{"formula": "Rb2ZrTi2O7", "sg": "P2_1/m", "xc": "r2SCAN", "net magnetization [μB/atom]": 0.00}